Simulation summary

compound  space group  functional  remark  formation energy [eV/atom]  expt.
AgCuIn2Se4  I-4  SCAN  doubtful: it includes the strain energy of another functional's geometry  -0.48  -
Sr2HfSnO6  P4/mmm  SevenNet-0 (machine-learned potential)  -  -2.82  -
Ca2NiB6O12  R-3  PBE+U  -  -2.83  -
PbMoS4  Cmmm  MACE-MPA-0 (machine-learned potential)  -  -0.18  -
HfZr2MoO8  Pmm2  PBE  -  -2.98  -
Ca3HfCAs2  P-6m2  r2SCAN  -  -0.65  -
W2TiVS8  Cmm2  LDA  doubtful: it includes the strain energy of another functional's geometry  -0.86  -
RbTlPtI6  F-43m  PBEsol  -  -0.77  -
alpha-bismuth(III) selenide  -  PBE+D3  -  -0.40  formation enthalpy = -33.5 kcal/mol (298 K, high-temperature calorimetry)
TiSiC2  P3m1  PET-OMat-S (machine-learned potential)  -  -0.16  -
TiMoN2F4  Amm2  PET-MAD-S 1.6+D3(BJ) (machine-learned potential)  -  -2.14  -
ordered Mg0.5Zn0.5O  R-3m  MACE-MPA-0 (machine-learned potential)  -  -2.13  -